Simulation summary

Compound & Space group & Case & Method & Remark & Result \\
\hline
bare Au(111) & - & Si atom (in SiH3; bonded to 3 H, and to Au of the surface) of the adsorbed product of the step SiH4 → SiH3* + H*, coverage 0.86 per nm² & r2SCAN+rVV10 & the real surface's full reconstruction is left out; the product may have lower forms & interatomic distance between bonded Si and H atoms 1.48 angstrom; d(Si–Au_surf) 2.37 angstrom; vertical offset Δz from the highest non-H atom of the pre-adsorption surface 2.5 angstrom \\
Ta2N & No. 162 & added Ge atom, having taken the site of one N, which it pushed off & r2SCAN meta-GGA & - & partial charge on germanium from Bader analysis -1.30 e; local magnetic moment on Ge 0 μB; V_rel 19.2 Å^3; shortest Ge-Ta interatomic distance 2.37 angstrom; shortest Ge-N interatomic distance 2.71 angstrom \\
SiH2I2(ads) → SiHI2(ads) + H(ads) on tetragonal WSi2(112) (Si termination, Si precoverage 14.5 nm⁻²) & - & 1.24 nm² cell & rev-vdW-DF2 & the surface itself rearranges; the layer rearranges into a lower form than its reference; the search may have missed a lower arrangement of the layer & length of the breaking Si-H bond in the transition state 1.58 angstrom; magnitude of the TS imaginary frequency with the slab atoms held fixed 107 cm-1; transition-state net Bader charge of the adsorbate -0.23 e; zero-point energy contribution to the forward activation barrier -0.05 eV \\
Ni2Al3 & No. 164 & magnesium dopant on an aluminum site, the lowest of the inequivalent sites & optB86b-vdW on r2SCAN geometries & not checked against measurements & heat of solution of magnesium (references: bulk Mg and bulk Al) 1.01 eV \\
Si2H6 adsorbate on Ir(211) predosed with 1.6 hfac per square nanometre & - & 1.82 nm² cell, hfac: hexafluoroacetylacetonate & RPBE//rev-vdW-DF2 & the same calculation in rev-vdW-DF2 missed its lab check on clean surfaces; it may split as it lands & adsorption energy ΔE_ads (exothermic negative) 0.30 eV \\
aqueous-phase complexation reaction Pt(OH)4(H2O)2 + C2H2O4 ⇌ Pt(C2O4)(OH)2(H2O)2 + 2 H2O & - & ligand, in any protonation state: oxalate & LC-ωPBE-D3(BJ)/SMD//B3LYP-D4 with no outer waters & not checked against measurements, and ωB97M-V/SMD's mean absolute error on binding constants is 9.3 log units & log10(Keq) at T = 25 °C 14.2 \\
α-cristobalite SiO2(101) with 4.9 single silanols per nm² & - & band of the C-C stretch of CH3 bonded to C (one mode per cell) at the reacting site after the step O-SiMe3* + AlMe2(OiPr) → O-AlMe(OiPr)* + SiMe4 (earlier: SiMe3(NMe2) binds at O-H and loses NMe2 as HNMe2), 1.6 nm² cell & r2SCAN+rVV10 & not checked against measurements; the product may have lower forms & out-of-plane IR intensity per cell 0.0 km/mol \\
interstitial B in the subsurface of Si-terminated PtSi(011) & - & axes b < a < c, 1.3 B atoms/nm², most stable site 2.37 to 4.73 Å deep & BEEF-vdW on rescaled rev-vdW-DF2 geometries & the same calculation in rev-vdW-DF2 missed its lab check on pure metals; a host atom moved far off its site; reference state: metastable, as a structure with a displaced host atom lies lower & ΔE vs. B(ads) 0.72 eV \\
WF6/4H-SiC(11-20) (bare) & - & coverage 0.93 per nm², intact & r2SCAN+rVV10 & partly dissociated, with a bond stretched by over 18%; the gap nearly closes, so it's sensitive to the cell and method; at best metastable, as a reacted form is lower in r2SCAN+rVV10 & net atoms-in-molecules (Bader) charge on the adsorbate -0.85 e; vacuum level shift upon adsorption 0.24 eV \\
Ge(111) with a monolayer of H (one on each outermost Ge atom) & - & etch step (*Ge)SiCl3 + H2O(g) → *GeH + SiCl3(OH)(g) (H2O breaking the last Si-Ge back bond), 1.25 nm² cell & rev-vdW-DF2//r2SCAN+rVV10 & not checked against measurements & ΔE_ads prior to reaction (< 0 when bound) -0.19 eV; reaction energy from separated reactants to separated products -0.30 eV; ΔE_rxn from isolated reactants to adsorbed products (before desorption) -0.62 eV; desorption energy E_des of the volatile product 0.32 eV \\
TiSi & No. 62 & vacancy-assisted beryllium migration, on Si's site, paired with a vacancy of Si, axes b < c < a, rich limits set by the pure elements or spontaneous vacancies, ignoring other compounds & PBEsol on r2SCAN geometries & the same calculation in r2SCAN missed its lab check; diffusion in real samples may be far faster & diffusion activation energy at the equilibrium vacancy concentration under Ti-rich conditions 4.08 eV; diffusion activation energy at the equilibrium vacancy concentration under Si-rich conditions 5.79 eV \\
ZrSiO4 & No. 141 & defect pair of a nitrogen dopant on an oxygen site and a lanthanum dopant on a zirconium site, charge 0, spin 1, about Cs symmetry, nucleus: Si with 3 O at 1.58 to 1.60 Å and 1 N at 1.79 Å, 1.79 Å from the atom with the most spin & r2SCAN on HSE06 geometries & the ground state is unsure & Voronoi atomic spin population ρ -0.005 electrons \\
baddeleyite-type HfO2 & - & defect pair of a sulfur dopant on an oxygen site and a nitrogen dopant on an oxygen site, charge 0, spin 1/2, on the O site with 4 Hf at a mean 2.20 Å and the O site with 3 Hf at a mean 2.08 Å, about C1 symmetry, nucleus: N with 4 Hf at 2.14 to 2.33 Å, part of the defect and with the most spin & r2SCAN on HSE06 geometries & this charge is never the stable one; in a test radical the isotropic part was over 25% off the all-electron value & ¹⁴N isotropic hyperfine coupling constant 44.0 MHz; nitrogen-14 anisotropic hyperfine parameter (A∥ − a)/2 21.7 MHz \\
NbAl3 & No. 139 & ruthenium dopant on an aluminum site, the lowest of the inequivalent sites & RPBE on r2SCAN geometries & not checked against measurements & heat of solution of ruthenium (references: bulk Ru and bulk Al) 1.07 eV \\
vacancy on an O site near the interface of SiO2 with polar-face 4H-SiC (structure model 3) & - & 3.2 Å into the amorphous SiO2 from interface 1, the Si face, (0001), of 4H-SiC against SiO2, at a site bonded to 2 Si & TASK & one site in one model; a metastable level in HSE06; the same calculation in HSE06 missed its lab check & Et − Ev (+2/+1), 4H-SiC 0.35 eV \\
the product complex of the gas-phase ligand exchange Mo(CH3)2F4 + Al(CH3)3 → Mo(CH3)3F3 + Al(CH3)2F & - & singlet & ωB97X-D3(BJ) & - & separation of the aluminum and fluorine atoms between which the reaction forms a bond 1.80 angstrom; MBO(Al–F) for the bond formed during the reaction 0.58 \\
pristine Rh(111) & - & ordered monolayer of the phosphonic acid C12H24F3O3P (R-PO(OH)2 → RPO3H* + ½ H2, R = 12,12,12-trifluorododecyl), 3.22 molecules per nm², 1 per cell & r2SCAN+rVV10 on rev-vdW-DF2 geometries & this kind of calculation missed its lab check; such changes were mostly too negative & work function difference (coated minus uncoated) -0.76 eV \\
W2N & No. 141 & diffusion of interstitial tin & r2SCAN meta-GGA & - & q_Bader(Sn) at the transition state 0.07 e; Sn magnetic moment at the saddle point 0 μB; relaxation volume at the saddle point 33.3 Å^3; minimum Sn-W distance at the transition state 2.41 angstrom; minimum Sn-N distance at the transition state 2.50 angstrom \\
hydrogenated amorphous carbon (a-C:H, 36 at.% H, C96H54 cell) & - & reaction C=C + HCl → C(Cl)-CH of one molecule with one C=C bond, at one 1.32 Å bond picked as typical, with the attacked C bonded to 3 C, and the double bond's other C to 1 H and 2 C at angles of 117° and 122° to the bond & r2SCAN+rVV10 & this method missed its lab check on reaction energies; the glass is a bond-switching model & reaction Gibbs energy at 25 °C and 1 bar partial pressure of each gas 1.20 eV; reaction Gibbs energy at 400 °C and 1 bar partial pressure of each gas 1.84 eV; reaction Gibbs energy at 900 °C and 1 bar partial pressure of each gas 2.67 eV \\
wurtzite Al0.75Sc0.25N with O on 6.25% of the anion sites and compensating vacancies on 2.08% of the cation sites & - & (0001) film at -3% biaxial strain, one quasi-random Al35Sc12N45O3 cell, uniform polarization reversal through the layered hexagonal structure & HSE06 on r2SCAN+rVV10 geometries & not checked against measurements & switching barrier Eb 505.5 meV per formula unit \\
(0001)-oriented hexagonal La2O3 with a hydroxylated surface carrying 10.0 OH sites per nm² & - & O atom (in C2H3O2; bonded to C, and to La of the surface; accepting an H bond from O; one of 2 alike) of reacted acetic acid (split into C2H3O2 (on La) and H (on O)), coverage 0.83 per nm² & HSE06 ΔSCF on r2SCAN+rVV10 geometries & its lab check passed, but had no case like this; one of several forms of this termination; the surface is metastable, as it has a lower form; the substrate's O line converged slowly; other products may be lower; a little less sure, as it converged slowly & O 1s BE shift from the substrate signal 3.31 eV \\
subsurface H interstitial in Pt(111) & - & the most weakly bound atom of an adsorbed layer of 10.6 H atoms/nm² (5 per cell), with the others left on the surface, most stable site 2.15 to 4.3 Å deep & rev-vdW-DF2 & - & H height above the topmost atoms of the clean surface -2.84 angstrom; H–Pt NN distance 1.81 angstrom; nearest-neighbor H–H distance between this atom and the rest of the layer 3.86 angstrom; QTAIM charge of H -0.01 e \\
gas-phase dissociative ionization e⁻ + Co(C2Me2)(CO)2(NO) → Co(CO)2(NO) + MeC≡CMe⁺ + 2 e⁻ & - & C2Me2: 2-butyne & ωB97M-V//ωB97X-D3(BJ) & not checked against measurements; spin-contaminated & 0 K thermochemical limit for the reaction 10.05 eV \\
polar Pca2₁ phase of HfO2 with 12.5 cat.% Ce & - & (111) film at -2% biaxial strain, one quasi-random Hf28Ce4O64 cell, uniform polarization reversal with the polar and spacer layers swapping roles & DFT-LDA & not checked against measurements & switching barrier Eb 34.7 meV per formula unit; end-point energy difference of the switching path (final minus initial) at fixed dopant arrangement 7.6 meV per formula unit; half the switched polarization along c 52.0 μC/cm2 \\
Al & No. 225 & 1/2⟨110⟩ 60-degree dislocation, Burgers vector 1/2⟨110⟩, line along ⟨110⟩, glide plane (111), dipole array with cores 24 Å apart & DFT (PBEsol) & not checked against measurements; the shear moduli aren't converged; includes a splitting whose width the cell sets & Ec at r0 = b 0.109 eV/Å \\
wurtzite AlN & No. 186 & defect pair of the hydrogen interstitial and a germanium dopant on an aluminum site, charge +1, spin 1/2, about Cs symmetry, nucleus: Al with 4 N at 1.88 to 1.96 Å and 1 H at 1.99 Å, 1.99 Å from the atom with the most spin, mean of 2 alike & r2SCAN on HSE06 geometries & this charge is never the stable one; the isotropic part lacks core polarization & ²⁷Al Fermi contact coupling A_iso -10.7 MHz; b(²⁷Al) = (A∥ − A_iso)/2 1.05 MHz \\
W & No. 229 & adsorbed Cl* on the (110) facet, unreconstructed, with the step along [1-11], on the vicinal (5 4 -1) surface with terraces 11.6 Å wide, one Cl per 8.2 Å of step, with Cl in the terrace's middle, bonded to 2 W of the terrace & DFT (PBEsol) & - & height relative to the unrelaxed terrace 2.03 angstrom; shortest Cl-W interatomic distance 2.46 angstrom \\
HfZrO4 & No. 7 & defect pair of the hydrogen interstitial and a lanthanum dopant on a zirconium site, polar orthorhombic phase, Hf and Zr in alternate (001) planes, charge -1, spin 1/2, about C1 symmetry, nucleus: Hf with 7 O at 2.06 to 2.23 Å, 3.37 Å from the atom with the most spin & r2SCAN on HSE06 geometries & hardly checked against measurements for such a metal; this charge is never the stable one; the isotropic part lacks core polarization & Hf-177 isotropic HFCC 18.5 MHz; ¹⁷⁷Hf anisotropic hyperfine parameter b (A∥ = a + 2b) -0.84 MHz \\
pristine Cu(111) & - & surface Cu atom (bonded to 9 Cu, and to Cl and Mo of the adsorbate; 0.2 Å above the adsorbate-free surface's top heavy atom; one of 2 alike) beside the adsorbed product of the step MoO2Cl2 → MoOCl2* + O*, coverage 1.14 per nm² & r2SCAN+rVV10 & not fully relaxed in its magnetic state; the product may have lower forms & shortest Cu–Cu bond length 2.48 angstrom; d_max(Cu–Cu) 2.62 angstrom; bond length between surface Cu and adsorbate Cl 2.45 angstrom; bond length between surface Cu and adsorbate Mo 3.12 angstrom \\
iron at the coincidence-lattice interface between the (001) faces of Mo and TiN & - & one solute atom per 0.79 nm², matched at 8:9 surface cells, rotated by 45°, TiN strained by -0.7% and -0.7% & RPBE & not checked against measurements; an idealized interface, with no sites tried inside the TiN & solute binding energy at the most stable site relative to a substitutional site in bulk Mo, negative if bound -1.65 eV \\
amorphous indium-zinc oxide (5:1 In:Zn) & - & O atom (bonded to 4 In; 3.32 Å from the defect) at interstitial H (charge +1; as a hydroxyl; nearest metals Zn at 2.5 Å, In at 2.6 Å, In at 2.7 Å, In at 2.9 Å and In at 3.1 Å) & HSE06 on r2SCAN geometries & such values missed their lab check; a learned potential made the glass & nuclear quadrupole coupling constant C_Q of ¹⁷O -2.19 MHz \\
β-Si3N4(0001) (NH2: 6.0 nm⁻², NH: 6.0 nm⁻²) & - & band of the Mo-N stretch of N bonded to Mo and Si (mixed with the twist of NH2 bonded to two Si; Si-N stretch of N bonded to Mo and Si; one mode per cell) at the reacting site after the step N-H* + MoCl5 → N-MoCl4* + HCl, 1.5 nm² cell & r2SCAN+rVV10 & other bonds also changed, which the equation doesn't show; the product may have lower forms & average length of the stretching bonds 1.721 angstrom; Cartesian force constant of the bonded pair projected onto the bond axis 40.8 eV/Å²; contribution of the assigned motion to the band 37 % \\